r2SCAN+rVV10 gives orthorhombic Ag3PS4(100) with a rhombohedral KErS2(0001) overlayer a work of separation of 0.796 J/m², a shortest distance across of 2.52 Å and an interface dipole of -3.18 eV.